Formula  Symmetry  Case  Functional  Mean distance from N to 3 O neighbours (for the defect's N) [Å]
θ-Al2O3  C2/m  N on O's site next to a vacancy of Al, charge +3, at a 3-fold site of O, Cs symmetry  RPBE at r2SCAN's lattice  1.350
hafnium zirconate  Pc, monoclinic  N interstitial, polar orthorhombic phase, Hf and Zr in alternate (001) planes, charge +3, C1 symmetry  RPBE at r2SCAN's lattice  1.438